First-principles data

crystal, space group, system, functional, remark, E_f [eV]
Nb2TaP3, "Cm, #8", "neutral hydrogen interstitial (H_i), 48-atom cell, from the pure elements", DFT (r2SCAN), -, -0.1
Bi2Pd3S2, "I213, #199", "neutral bismuth vacancy (VBi), 28-atom cell, from the pure elements", PET-OMAD-S (machine-learned potential), -, 1.3
SnHf4AsN2, "P-6m2, #187", "neutral hafnium vacancy (VHf) (site 2 of 2), 32-atom cell, from the pure elements", DFT (r2SCAN), doubtful, 1.6
CoCN2, P63/mmc, "neutral H interstitial, 32-atom cell, from the pure elements", DFT (r2SCAN), "doubtful: the cells may differ in a second way, such as a distortion that only some of them made, so their differences needn't come from the stated change", -0.9
Os7Yb4Ge6, "Im-3m, #229", "neutral germanium vacancy (VGe), 34-atom cell, from the pure elements", DFT-PBEsol, -, 3.3
NiMg11Sr, "P-1, #2", "neutral nitrogen interstitial (N_i), 26-atom cell, from the pure elements", DFT (r2SCAN), -, -1.3
Ga5InAs6, "P-4m2, #115", "neutral gallium vacancy (VGa) (site 2 of 3), 24-atom cell, from the pure elements", DFT (r2SCAN), -, 3.8
Al2Ga8Zn, "P4/mmm, #123", "neutral gallium vacancy (VGa) (site 2 of 3), 33-atom cell, from the pure elements", DFT (LDA), doubtful: it includes the strain energy of another functional's geometry, 0.3
SrPtAl6, P4/mmm, "neutral Sr vacancy, 32-atom cell, from the pure elements", r²SCAN+SOC, doubtful: it includes the strain energy of another functional's geometry, 3.1
Co8Y3Mg, "R3m, #160", "neutral yttrium vacancy (VY) (next to 12 Co and 4 Y), 36-atom cell, from the pure elements", DFT-PBEsol, -, 1.8
PtSnZr2Se8, "P3m1, #156", "neutral selenium vacancy (VSe) (site 1 of 8), 36-atom cell, from the pure elements", r²SCAN+D3(BJ)-ATM, doubtful: it includes the strain energy of another functional's geometry, 3.5
AuK2Br4, "P4/mmm, #123", "neutral gold vacancy (VAu), 28-atom cell, from the pure elements", hybrid DFT (HSE06), doubtful: it includes the strain energy of another functional's geometry, 0.1
NiLaCa2Ba, "P4/mmm, #123", "neutral lanthanum-on-barium antisite (LaBa), 30-atom cell, from the pure elements", PET-OMAD-S (machine-learned potential), -, 0.3
SrZrPd2, P4/mmm, "neutral Zr vacancy, 32-atom cell, from the pure elements", SevenNet-l3i5 (machine-learned potential), -, 1.4
TaW3S2Se6, P-6m2, "neutral S-on-Se antisite (site 2 of 3), 48-atom cell, from the pure elements", PET-OMAD-S (machine-learned potential), doubtful: it includes the strain energy of another functional's geometry, -0.4
PtSc3C, "Imma, #74", "neutral platinum vacancy (VPt), 30-atom cell, from the pure elements", DFT-PBEsol, -, 3.0